We ran r2SCAN+rVV10 on a free-standing (100) film of 6 cation layers cut from polar orthorhombic (Pca21) Hf0.5Zr0.5O2 (polar axis c, Hf and Zr in alternate planes, with 2 NH3 taken up on each face per 26 Å² cell) (remark: not checked against measurements) and found that its ECoN in cation layer 1 (numbered from the positive face of the polarization) is 5.6, its ECoN in cation layer 2 (numbered from the positive face of the polarization) is 6.2, its ECoN in cation layer 3 (numbered from the positive face of the polarization) is 6.6, its ECoN in cation layer 4 (numbered from the positive face of the polarization) is 6.7, its ECoN in cation layer 5 (numbered from the positive face of the polarization) is 6.6 and its ECoN in cation layer 6 (numbered from the positive face of the polarization) is 6.4.